First-principles data

[GGA-PBEsol] Al6P2As3Sb (P3m1), neutral P-on-As antisite (site 3 of 3), 48-atom cell: computed widest gap near the Fermi level = 0.390 eV, computed gap between filled and empty levels = 0.390 eV
[PBEsol+DMFT] Rb2NaMnF6 (I4/mmm): largest lasting moment of a d shell in the paramagnet = 3.914 μB, largest instantaneous moment of a d shell = 3.962 μB